1. MgCdZn2O4 [Pm], +3% shear strain between [100] and [010]: r²SCAN mean nearest-neighbour (NN) spacing 1.993 Å, distance from magnesium to the closest atom in its first coordination shell 1.976 Å, longest Mg bond length in the first coordination shell 2.007 Å
2. VNiAs [F-43m], on the lattice of VNiSb: PBEsol mean nearest-neighbour (NN) spacing 2.519 Å, mean distance between the arsenic site and the 4 closest atoms 2.519 Å
3. cubic lanthanum aluminum oxide, +4.5% (111) biaxial strain, out-of-plane dimension fixed: PBE mean nearest-neighbour (NN) spacing 2.122 Å, distance from oxygen to the closest atom in its first coordination shell 1.967 Å, longest O bond length in the first coordination shell 1.967 Å
4. rhombohedral silver hydrogen difluoride [#166], in the unit cell of NaHF₂: PBEsol mean nearest-neighbour (NN) spacing 1.419 Å, mean distance between the silver site and the 6 closest atoms 2.320 Å
5. rhombohedral Y₂Pd₂BiSb (yttrium palladium bismuth antimonide) [#160], in the unit cell of Y₂Ni₂BiSb: PBEsol mean nearest-neighbour (NN) spacing 2.716 Å, mean distance between the palladium site and the 8 closest atoms 2.741 Å
6. tetragonal Ti₂NiSi (titanium nickel silicide) [#119], in the unit cell of Mn₂NiSi: PBEsol mean nearest-neighbour (NN) spacing 2.463 Å, mean distance between the titanium site and the 12 closest atoms 2.483 Å
7. CuAu-ordered GaP₀.₅As₀.₅ [#115], +2% (100) biaxial strain, out-of-plane dimension fixed: PBE mean nearest-neighbour (NN) spacing 2.449 Å, distance from arsenic to the closest atom in its first coordination shell 2.490 Å, longest As bond length in the first coordination shell 2.507 Å
8. monoclinic MgBi₂SnO₆ (magnesium bismuth tin oxide) [#8], in the unit cell of MnBi₂SnO₆: PBE mean nearest-neighbour (NN) spacing 2.058 Å, mean distance between the magnesium site and the 5 closest atoms 2.095 Å
9. PbTe [Pm-3m], on the lattice of InTe: PBE mean nearest-neighbour (NN) spacing 3.364 Å, mean distance between the lead site and the 8 closest atoms 3.364 Å
10. monoclinic HgIn₂As₂Br₂ [#5], strained +1.12% in shear between [001] and [010]: PBE mean nearest-neighbour (NN) spacing 2.634 Å, distance from bromine to the closest atom in its first coordination shell 2.713 Å, longest Br bond length in the first coordination shell 2.875 Å
11. monoclinic In₂GeSiO₇ [#8], strained +3% in shear between [100] and [010]: PBEsol mean nearest-neighbour (NN) spacing 1.764 Å, distance from oxygen to the closest atom in its first coordination shell 1.613 Å, longest O bond length in the first coordination shell 1.762 Å
12. ZrSn2Si3O12 [P1], on the lattice of ZrTi2Si3O12: PBEsol mean nearest-neighbour (NN) spacing 1.714 Å, mean distance between the tin site and the 4 closest atoms 1.936 Å
13. ceria (CeO2) [Fm-3m], +4.5% shear strain between [110] and [001]: PBE mean nearest-neighbour (NN) spacing 2.320 Å, distance from cerium to the closest atom in its first coordination shell 2.320 Å, longest Ce bond length in the first coordination shell 2.413 Å
14. VMoTe4 [P-6m2], on the lattice of TaMoTe4: rev-vdW-DF2 mean nearest-neighbour (NN) spacing 2.730 Å, mean distance between the vanadium site and the 6 closest atoms 2.713 Å
15. hexagonal Hf₆BiSb (hafnium bismuth antimonide) [#187], in the unit cell of Sc₆BiSb: PBE mean nearest-neighbour (NN) spacing 3.148 Å, mean distance between the hafnium site and the 12 closest atoms 3.192 Å
16. TiCrN [P3m1], on the lattice of TiWN: PBEsol (remark: doubtful) mean nearest-neighbour (NN) spacing 2.021 Å, mean distance between the chromium site and the 3 closest atoms 1.988 Å